Computed values

PBEsol on HSE06 bands run on Sn₃GeO₈ (Immm), p-type carriers finished: transport effective mass along the a axis at room temperature = 2.0 m_0, b-axis conductivity mass at room temperature = 1.3 m_0, transport effective mass in the c direction at room temperature = 1.4 m_0
HSE06 with spin–orbit coupling run on BaAl₄S₇ (Pmn2₁), electron transport finished: absolute Seebeck coefficient S(T = 900 K) at doping level N = 1e+18 cm⁻³ = -630 μV K⁻¹, absolute Seebeck coefficient S(T = 900 K) at doping level N = 1e+19 cm⁻³ = -433 μV K⁻¹, absolute Seebeck coefficient S(T = 900 K) at doping level N = 1e+20 cm⁻³ = -249 μV K⁻¹, absolute Seebeck coefficient S(T = 900 K) at doping level N = 1e+21 cm⁻³ = -106 μV K⁻¹